Calculated properties

Calculations on AuGaSe2 [Cc] with r²SCAN+rVV10 yield a modulus of rigidity (G) of 17.5 GPa, a Young modulus of 45.1 GPa, a Poisson's ratio (μ) of 0.29, a density ρ of 7.41 g cm⁻³, a K of 32.2 GPa and a universal anisotropy index (5G_V/G_R + K_V/K_R − 6) of 2.2.